Compound; Case; Functional; Remark; ⁶⁷Zn quadrupolar coupling constant C_Q [MHz]
amorphous InGaZnO4 cooled from the melt at 3 K/ps; "Zn atom (bonded to 4 O; to 5 O without the defect; 3.45 Å from the defect) at an O vacancy (charge +2; the missing O was bonded to 1 In, 1 Ga and 1 Zn; nearest metals Zn at 2.3 Å, Zn at 2.8 Å, Ga at 3.0 Å, Ga at 3.0 Å and In at 3.2 Å)"; LAK on r²SCAN geometries; "such values missed their lab check; a learned potential made the glass"; 18.3